HSE gives the Mg3S2Se (010) surface in Cc, monoclinic (6.1 Å slab) a mean distance to the closest neighbouring atom of 2.407 Å, a geometric slab thickness excluding atomic radii of 4.474 Å and a shortest interatomic distance of 2.360 Å.

r²SCAN gives the Au2RhSc (100) surface in I-4m2, tetragonal (6.1 Å slab) a mean distance to the closest neighbouring atom of 2.784 Å, a geometric slab thickness excluding atomic radii of 4.243 Å and a shortest interatomic distance of 2.727 Å.

r²SCAN predicts that the PPdSr (11-20) surface in P6_3/mmc, hexagonal (10.2 Å slab) has a mean distance to the closest neighbouring atom of 2.607 Å, a geometric slab thickness excluding atomic radii of 8.284 Å and a shortest interatomic distance of 2.294 Å.

r²SCAN gives the AgBPt2 (11-20) surface in R3m, rhombohedral (7.6 Å slab) a mean distance to the closest neighbouring atom of 2.245 Å, a geometric slab thickness excluding atomic radii of 6.433 Å and a shortest interatomic distance of 1.979 Å.

r²SCAN gives the PSc5Se4 (100) surface in I4/m, tetragonal (17.0 Å slab) a mean distance to the closest neighbouring atom of 2.600 Å, a geometric slab thickness excluding atomic radii of 16.66 Å and a shortest interatomic distance of 2.525 Å.

HSE gives the (010) surface of GaNbO4 in P2/c (16.7 Å film) a mean distance to the closest neighbouring atom of 1.890 Å, a geometric slab thickness excluding atomic radii of 15.52 Å and a shortest interatomic distance of 1.849 Å.

HSE gives the (100) surface of IrSiTe in P21/c (5.8 Å film) a mean distance to the closest neighbouring atom of 2.401 Å, a geometric slab thickness excluding atomic radii of 4.227 Å and a shortest interatomic distance of 2.282 Å.

r²SCAN predicts that the IrMgO4 (001) surface in P2_1/c, monoclinic (10.0 Å slab) has a mean distance to the closest neighbouring atom of 1.901 Å, a geometric slab thickness excluding atomic radii of 9.255 Å and a shortest interatomic distance of 1.796 Å.